Computed values

vdW-DF-C09 predicts that a CrTaO4(1 0 0) slab [Cmmm] (6.5 Å thick film) (remark: doubtful: it includes the strain energy of another functional's geometry) has a surface energy σ of 1.73 J/m².